Simulation summary

vdW-DF-cx predicts that a nanosheet of 2H-TaS2 (2 layers thick) has a cleavage energy of 0.47 J m-2.
rev-vdW-DF2 predicts that GeSb2STe3 (R3m, #160) has a lattice parameter a of 4.188 Å and a unit-cell parameter c of 39.88 Å.
LDA gives a (1 0 0)-oriented surface of BaZrGe2 (Pmn2_1, #31) (t_film = 7.8 Å) a calculated energy gap of 0.00 eV.
PBE gives a (1 1 1)-oriented surface of fcc Pd (t_film = 9.0 Å) a specific surface energy of 1.33 J m-2. Measurements on Pd (fcc, Fm-3m) find a mean surface energy of 2.1 J/m².